formula & system & method & remark & result \\
\hline
unsupported (100) thin film of β-phase (C2/m) Ga$_{2}$O$_{3}$ with a thickness of 6 cation layers & indexed on a 12.2 × 3.0 × 5.8 Å cell, 2×1 cell, bare, doped with 1 Mg for Ga and 1 interstitial H per 35 Å² cell, dopants in the middle layers & r2SCAN+rVV10 & not checked against measurements & solution energy (taking up rock-salt MgO and H2O and giving off β-Ga2O3) -0.094 eV per Mg; vacuum-level step change abs(ΔE$_{vac}$(doped) − ΔE$_{vac}$(undoped)) 0.17 eV \\
a free-standing (001) film of 6 cation layers cut from monoclinic (P21/c) HfO2 & 2×1 cell, bare, doped with 1 Mg for Hf and 1 O vacancy per 53 Å² cell, dopants in the outermost cation layer & r2SCAN+rVV10 & not checked against measurements & Mg incorporation energy from rock salt MgO with monoclinic HfO$_{2}$ formed -0.083 eV per Mg; Δ(E$_{vac}$,near − E$_{vac}$,far) on doping (faces near to and far from the dopants) -0.54 eV \\
vacuum-separated Hf$_{0.5}$Zr$_{0.5}$O$_{2}$ (100) slab containing 6 cation planes and constructed from the non-centrosymmetric orthorhombic structure (space group Pca2_1) & c as polar axis, alternating Hf and Zr planes, 1×2 cell, no passivation, 1 Mg for Hf with 1 O vacancy per cell of 51 Å², dopants in the top cation layer at the face lower in vacuum level before doping & LDA on r2SCAN+rVV10 geometries & not checked against measurements & Mg incorporation energy from rock salt MgO with monoclinic HfO$_{2}$ formed -0.007 eV per Mg; change in the vacuum-level step ΔE$_{vac}$ due to doping (high-E$_{vac}$ minus low-E$_{vac}$ surface, labeled before doping) 0.09 eV \\